Calculations on HfTi3Si2C6 (P3m1) (+2.4% uniaxial strain along [11-20], other dimensions held) with DFT-HSE06 yield a theoretical electronic band gap of 1.47 eV.
Calculations on AlIn5P4Sb2 (P3m1, trigonal) (cell parameters taken from In5AlAs4Sb2) with DFT-HSE06 yield a theoretical electronic band gap of 0.00 eV.
With DD-r2SCANH, we obtain for the indium sulfide InS (P63/mmc, hexagonal) (pressure: 2 GPa) a theoretical electronic band gap of 2.10 eV. Experiment gives InS (β, orthorhombic, Pnnm) at ambient pressure a band gap of 2.07 eV (indirect).
With DFT-PBEsol, we obtain for the Ru-Fe-Al compound Ru2FeAl (Fm-3m, cubic) (tetrahedral spin order) a theoretical electronic band gap of 0.00 eV.
With PBE0, we obtain for Hg2GeSiP4 (I-4, tetragonal) a theoretical electronic band gap of 2.09 eV.
With DFT-HSE06, we obtain for HgLi2SiS2Se2 (C2, monoclinic) a theoretical electronic band gap of 3.14 eV.
Calculations on InSiS3 (P-31m, trigonal) (+1% [1-100] uniaxial strain) with HSE06+D3 yield a theoretical electronic band gap of 2.27 eV.
Calculations on the ruthenium silver fluoride RuAgF6 (R-3, rhombohedral) (-2.4% [0001] uniaxial strain) with PBEsol0 yield a theoretical electronic band gap of 3.00 eV.
With DFT-PBEsol, we obtain for the molybdenum iridium cobalt silicide Mo4IrCoSi2 (P-4m2, tetragonal) a theoretical electronic band gap of 0.00 eV.
With DFT-HSE06, we obtain for the Co-Mn-Al-Ga compound Co8Mn3AlGa4 (Pm-3m, cubic) a theoretical electronic band gap of 0.00 eV.
With DFT (LDA), we obtain for InAl5NAs5 (P3m1) a theoretical electronic band gap of 0.00 eV.
With DFT-HSE06, we obtain for the potassium rubidium uranium oxide KRbU2O6 (Fm-3m, cubic) (+3% [111] uniaxial strain, lateral dimensions fixed) a theoretical electronic band gap of 3.40 eV.
Calculations on the sodium selenide Na2Se5 (C2/m, monoclinic) ([001], [010] shear strain component = +1.5%) with HSE03 yield a theoretical electronic band gap of 0.94 eV.
With DFT-r2SCAN, we obtain for the Hf-Pd compound HfPd5 (Cmmm, orthorhombic) (cell parameters taken from MoPd5) a theoretical electronic band gap of 0.00 eV.
Calculations on the yttrium nickel germanide YNi2Ge2 (P4/nmm, tetragonal) (cell parameters taken from YPt2Ge2) with SOGGA11 yield a theoretical electronic band gap of 0.00 eV.
With r2SCAN+SOC, we obtain for the barium bismuth nitride Ba6Bi3N2 (I4/mmm, tetragonal) (+2% [110] uniaxial strain) a theoretical electronic band gap of 0.00 eV.